Calculated properties

* V3Mo8 [C2/m]: SevenNet-l3i5 (machine-learned potential) (remark: without LO-TO splitting) highest optical phonon frequency at Γ 217 cm-1
* WMo2Al8 [C2/m], (100) surface, 13.5 Å film: HSE work function 4.01 eV
* Zr2VS4Te2 [Cm], atomically thin sheet, thickness 1 layer: r2SCAN+D3(BJ) average DOS within approximately ±0.2 eV of the Fermi level 0.310 states/eV per atom, DOS spin polarization near E_F 64.85 %, largest local magnetic moment (spin contribution) 1.510 Bohr magnetons
* double perovskite MgLa2GeO6, Bi(Ge), sublattice concentration 1/7: r2SCAN+rVV10 total spin moment per cell 1 Bohr magnetons, largest local magnetic moment (spin contribution) 0.187 Bohr magnetons
* silver tetrabromomercurate (Ag2HgBr4) [I-42m], (101) face, slab thickness = 10.7 Å: LDA (remark: doubtful: it includes the strain energy of another functional's geometry) specific surface energy 0.15 J/m²
* BaSr4Ca [P4/mmm]: mBEEF calculated band gap 0.00 eV
* Zr2ZnIn [I4/mmm]: LDA (VWN) average DOS within approximately ±0.2 eV of the Fermi level 0.784 states/eV per atom, mean Fermi velocity ⟨v_F⟩ 4.184 10⁵ m/s
* CrZnSF5 [P1], Cr(Zn)[0] (3-fold site), 32-atom simulation cell: r2SCAN+rVV10 total spin moment per cell 14 Bohr magnetons, largest local magnetic moment (spin contribution) 2.629 Bohr magnetons
* Ti5Rh4Pt(101) slab [P4/mmm], slab thickness = 8.6 Å: HSE work function 3.64 eV
* β-cristobalite SiO2 [I-42d], Bi substituting for Si, 25% Bi: WC calculated maximum bandgap in the neighbourhood of the Fermi energy 3.859 eV, calculated E_gap (HOMO-LUMO) 0.484 eV [experiment: undoped SiO2 (phase not stated): band gap 9.0 eV (indirect)]
* ordered Ag2Cd0.5Hg0.5Br4 [Amm2]: GGA-PBEsol directionally averaged hole effective mass (harmonic mean) 0.666 m₀, E_mix (ref. Ag2HgBr4 and Ag2CdBr4, both I-42m) -0.010 meV/atom
* GaAl6BN8 [F-43m], neutral Al vacancy, 32-atom cell: LDA (remark: doubtful) total spin moment per cell 0.334 Bohr magnetons, largest local magnetic moment (spin contribution) 0.175 Bohr magnetons